Computed values

tetragonal GaNaGeSe4 (I-4) by r²SCAN+rVV10 -> total magnetic moment per atom 0.00 μ_B/atom
orthorhombic AlInMgS4 (Imma) by r²SCAN+rVV10 -> modulus of elasticity in shear 33 GPa, tensile modulus 87 GPa
orthorhombic Pd2NiCdO6 (Cmmm) by r²SCAN+U -> modulus of elasticity in shear 74 GPa, tensile modulus 199 GPa
monoclinic GaHg2MgCuTe5 (C2), (101) slab by r2SCAN -> γ_surf 0.26 J/m^2
rhombohedral MoHfLi2O6 (R3) by r²SCAN+U -> calculated minimum direct band gap 3.07 eV
monoclinic GaInSe3 (Cm) by r²SCAN+rVV10 -> calculated density 5.23 g/cm³, energy above the convex hull of competing phases 25 meV/atom, atomization energy per atom 3.43 eV per atom
orthorhombic zinc tin nitride (Pna2_1) by r²SCAN+rVV10 -> total magnetic moment per atom 0.00 μ_B/atom
rhombohedral AlZn4SbTe4 (R3m) by HSE06+D3 -> total magnetic moment per atom 0.00 μ_B/atom